## wurtzite H₄NF, point defect v_F[0], 36-atom simulation cell, with respect to the elemental phases
DFT-LDA results
remark: doubtful: it includes the strain energy of another functional's geometry
defect formation energy: 6.21 eV

## bcc chromium, (001) facet, thickness t = 5.6 Å
rev-vdW-DF2 results
remark: doubtful
surface energy: 3.88 J/m²
experiment: Cr (bcc, Im-3m): mean surface energy 2.2 J/m²

## wurtzite indium arsenide, (101̄0) facet, thickness t = 11.2 Å
PET-MAD-S 1.6 (machine-learned potential) results
surface energy: 0.50 J/m²
experiment: InAs (F-43m): surface energy 0.43 J/m² (single crystal, (110) face, indentation)

## α-Ta2C (space group P-3m1)
RPBE results
density of states within about 0.2 eV of the Fermi level: 0.234 states/eV per atom
mean Fermi velocity: 4.333 10⁵ m/s

## 6R-CaSi2 (space group R-3m), (11-20) surface, 5.8 Å film
DFT (PBEsol) results
surface energy: 0.90 J/m²

## fcc nickel, (001) facet, thickness t = 8.8 Å
DFT (PBE) results
density of states within about 0.2 eV of the Fermi level: 1.722 states/eV per atom
spin polarisation near the Fermi level: -79.86 %
largest spin moment on one atom: 0.737 μB

## MoSSe (space group Pm, #6), sheet, layer count 2
DFT-LDA results
hole mass (harmonic mean over directions): 0.881 m_e

## CoNiSi (space group Pnma, #62), (100) facet, thickness t = 9.8 Å
PET-OMat-S (machine-learned potential) results
surface energy: 2.14 J/m²

## GeSiCSn (space group R3m, #160), point defect P_C, 1 of 7 replaced
PBE+D3 results
remark: doubtful: it includes the strain energy of another functional's geometry
substitution energy: -1.02 eV

## Ag (silver), (001) film, ~12 Å thick, outermost Ag replaced by Cu
DFT (PBE) results
density of states within about 0.2 eV of the Fermi level: 0.285 states/eV per atom

## Sn₂S₂SeTe (space group Cm, #8)
DFT-LDA results
energy of formation: -0.30 eV per atom

## IrPd2 (space group Cmmm)
DFT (PBEsol) results
density of states within about 0.2 eV of the Fermi level: 1.479 states/eV per atom